DFT results

t-Hf0.5Zr0.5O2 (112) slab in vacuum (P42/nmc, 8 cation layers), 3 HF adsorbed on each side of the slab per 37 Å² cell, Hf and Zr on alternating planes, indexed to a 3.6 × 3.6 × 5.2 Å bulk cell | one-shot HSE06 on r2SCAN+rVV10 orbitals and geometries (remark: not checked against measurements; it may have no barrier to the lower form; sensitive to the arrangement of H; only metastable; the k-mesh can miss a band edge) | χ (bulk CBM, two-surface average): 1.88 eV
H interstitial in amorphous In-Ga-Mg-O (In:Ga:Mg = 1:1:1), Q = +1, μ3-hydroxo, r(Mg–O) = 2.10, 2.34 Å, r(In–O) = 2.12 Å, shortest r(H···O′) = 1.89 Å | DFT (r2SCAN) (remark: a learned potential made the glass; this method's wavenumbers just missed their lab check) | harmonic O-H stretching frequency: 3410 cm-1 | bond length d(O-H): 0.982 Å | H Bader charge: 0.59 e
hydroxylated wurtzite ZnO(0001) (5.6 bridging OH per nm²) with adsorbed NF3, 0.92 intact molecules per nm² | r2SCAN+rVV10 (remark: the slab has an unscreened polarization field; at best metastable, as a reacted form is lower in r2SCAN+rVV10) | smallest interatomic distance between non-bonded adsorbate N and surface Zn atoms: 2.90 Å | maximum change in F–N bond length upon adsorption: 0.006 Å
Ta4N3 (I4/mmm), Rh on Ta's site, vacancy-ordered rock-salt structure, the lowest of the inequivalent sites | DFT (r2SCAN) | Rh Bader charge: -0.56 e | Rh magnetic moment: 0 Bohr magnetons | relaxation volume: 2.6 Å³ | d_min(Rh-N): 2.47 Å | d_min(Rh-Ta): 2.57 Å
SiMe4 adsorbed on a free monolayer of WSe2, coverage 0.66 per nm², intact | rev-vdW-DF2//r2SCAN+rVV10 (remark: not checked against measurements) | adsorption energy (negative if bound): -0.33 eV
the reaction IrCp(CO)2* → IrCp(CO)* + CO* on Ir(111) precovered with 5.0 O per nm², 1.61 nm² cell | RPBE//rev-vdW-DF2 | ETS relative to the gas-phase reactant: 0.11 eV
a-In-Zn-O (cation ratio In:Zn = 1:5), O atom (neighbours Zn at 1.89 Å (which has 3 O), Zn at 1.94 Å (4 O), Zn at 1.98 Å (4 O), Zn at 2.00 Å (4 O); 3.04 Å from the defect) at an O vacancy (charge +2; the missing O was bonded to 1 In and 3 Zn; nearest metals Zn at 2.4 Å, Zn at 2.5 Å, Zn at 2.7 Å, Zn at 3.1 Å and In at 3.1 Å), 1 eV line broadening, absolute energy scale set by the measured peak of ZnO | r2SCAN with a full core hole (remark: such values missed their lab check; a learned potential made the glass; includes a lasting rearrangement of the glass) | O K-edge absorption onset at a cross section of 0.25 Mb: 531.93 eV | centre of gravity of the oxygen K-edge X-ray absorption spectrum over 528–548 eV: 538.74 eV | oxygen K-edge absorption peak energy (1st of 2 peaks): 533.9 eV | O K-edge XAS peak position (peak 2 of 2): 537.7 eV
rhombohedral Bi3SbTe6 (R-3m, #166), Zn interstitial (Zn_i), ordered alloy | DD-RSH-CAM (remark: a lower state may be missing; spin-orbit coupling matters here, and is left out; this method missed its lab check) | (+2/0) CTL above the VBM: 0.40 eV | (+2/0) CTL below the CBM: 0.16 eV
reaction Mo(CH2CHCH2)Cp(CO)2* → Mo(CH2CHCH2)Cp(CO)* + CO* on Mo(321) precovered with 10.8 H per nm², surface cell area 1.67 nm² | rev-vdW-DF2 (remark: this method missed its lab check on clean surfaces' barriers; the saddle has no imaginary mode on a rigid slab) | ETS relative to the gas-phase reactant: -2.73 eV | ΔETS relative to the clean surface (gas-phase reference for both): 2.46 eV
amorphous InGaZnO4 with 6.9 OH per nm², surface O atom (bonded to W of the adsorbate; accepting an H bond from O; 1.2 Å below the adsorbate-free surface's top heavy atom) beside the adsorbed product of the step O-H* + O-W(NtBu)2(NMe2)* → (O)2W(NtBu)2* + HNMe2 (earlier: W(NtBu)2(NMe2)2 binds at O-H and loses NMe2 as HNMe2), coverage 0.86 per nm² | PBEsol ΔSCF on r2SCAN+rVV10 geometries (remark: its lab check passed, but had no case like this; one small patch, and a learned potential made the glass; the surface is metastable, as it has a lower form; the product may have lower forms) | BE(O 1s) relative to E_vac of the surface prior to adsorption (single-line experimental calibration): 534.79 eV | O 1s core-level shift with respect to the substrate line: 0.15 eV
reaction Ru(cymene)(tmm)* → Ru(tmm)* + cymene* on Ru(0001) precovered with 10.1 H per nm², 1.59 nm² cell, cymene: p-cymene, tmm: trimethylenemethane | harmonic transition-state theory on optB88-vdW//rev-vdW-DF2 (remark: the same calculation in rev-vdW-DF2 missed its lab check on clean surfaces' barriers; the search may have missed a lower arrangement of the layer; any barrier to entering the layer is left out; DFT didn't follow the whole path; may be too fast, as any rise to the separated fragments isn't counted) | log10(sr) at 300 °C, with sr the reactive sticking coefficient without blocking by the layer: -2.2
2H-WS2 (P63/mmc), C on S's site, 2H polytype, at the measured lattice, charge -1, C3v symmetry, local vibrational mode: the 2nd highest of 2 | RPBE | harmonic wavenumber ν̃: 608 cm-1